First-principles data

r2SCAN meta-GGA gives BaCu3 in R-3m a volumetric mass density of 6.38 g/cm³, an energy of cohesion of 3.46 eV per atom and a DOS(EF) of 0.407 per eV per atom.

r2SCAN meta-GGA gives Ba2PF in R-3m a volumetric mass density of 4.65 g/cm³, an energy above the convex hull of competing phases of 100 meV per atom and an energy of cohesion of 4.33 eV per atom.

r2SCAN meta-GGA predicts that Sc8Ti7N14 in P-1 has a volumetric mass density of 4.73 g/cm³, an energy above the convex hull of competing phases of 26 meV per atom, an energy of cohesion of 6.57 eV per atom and a DOS(EF) of 0.33 per eV per atom.

GGA-PBEsol gives CsBi6Hf15N12 in P-31m a volumetric mass density of 11.79 g/cm³, an energy above the convex hull of competing phases of 43 meV per atom and a DOS(EF) of 0.31 per eV per atom.

r2SCAN meta-GGA gives Mg2PtO4 in Cm a volumetric mass density of 6.58 g/cm³, an energy above the convex hull of competing phases of 37 meV per atom and an energy of cohesion of 4.89 eV per atom.

r2SCAN+rVV10 predicts that Ru2GaP in P21 has a volumetric mass density of 9.27 g/cm³, an energy above the convex hull of competing phases of 48 meV per atom and an energy of cohesion of 5.46 eV per atom.

r2SCAN meta-GGA gives ZnThN2 in Pnma a volumetric mass density of 9.83 g/cm³, an energy above the convex hull of competing phases of -45 meV per atom and an energy of cohesion of 5.38 eV per atom.

r2SCAN meta-GGA predicts that Ca2Ta6C7 in P-3m1 has a volumetric mass density of 10.67 g/cm³, an energy above the convex hull of competing phases of 64 meV per atom, an energy of cohesion of 7.54 eV per atom and a DOS(EF) of 0.25 per eV per atom.

r2SCAN+U predicts that Y2Co2O7 in Fd-3m has a volumetric mass density of 5.70 g/cm³ and an energy above the convex hull of competing phases of 56 meV per atom.

r2SCAN meta-GGA gives Cs2MgBr2Cl2 in I4/mmm a volumetric mass density of 3.52 g/cm³, an energy above the convex hull of competing phases of 44 meV per atom and an energy of cohesion of 3.26 eV per atom.

Measurements on Ta0.5Hf0.5C (alloy, rock salt, Fm-3m) find a density of 13.6 g/cm³ (X-ray diffraction). HSE06 hybrid DFT predicts that HfTaC2 in R-3m has a volumetric mass density of 13.65 g/cm³ and an energy above the convex hull of competing phases of -15 meV per atom.

r2SCAN meta-GGA gives La4ZnO4TeSe2 in I-4m2 a volumetric mass density of 6.25 g/cm³, an energy above the convex hull of competing phases of 5 meV per atom and an energy of cohesion of 5.92 eV per atom.

r2SCAN+rVV10 gives LiMg3InO5 in Cmcm a volumetric mass density of 4.68 g/cm³, an energy above the convex hull of competing phases of 30 meV per atom and an energy of cohesion of 4.98 eV per atom.

r2SCAN meta-GGA gives AlV2O4 in P2/m a volumetric mass density of 4.73 g/cm³, an energy above the convex hull of competing phases of 187 meV per atom, an energy of cohesion of 6.12 eV per atom and a DOS(EF) of 0.16 per eV per atom.

r2SCAN meta-GGA predicts that Ag9Au17Bi in Imm2 has a volumetric mass density of 15.59 g/cm³, an energy above the convex hull of competing phases of 30 meV per atom, an energy of cohesion of 3.23 eV per atom and a DOS(EF) of 0.25 per eV per atom.

r2SCAN meta-GGA gives KZr2N3 in P-3m1 a volumetric mass density of 5.12 g/cm³, an energy above the convex hull of competing phases of -128 meV per atom and an energy of cohesion of 5.98 eV per atom.